Simulation summary

Calculations on Ba(VO)<sub>2</sub>(HSeO<sub>3</sub>)<sub>2</sub>(SeO<sub>3</sub>)<sub>2</sub> (P2<sub>1</sub>/c) with r2SCAN+U yield a m<sub>e</sub>* at 2° from a of 5.0 m0, an electron mass parallel to the b-axis of 8.8 m0 and an electron effective mass along a direction 2° from the reciprocal axis c* of 12 m0.